{"formula": "ScPtAg", "sg": "P4/nmm", "xc": "r2SCAN+SOC", "remark": "doubtful: it includes the strain energy of another functional's geometry", "formation enthalpy [eV/atom]": -0.74}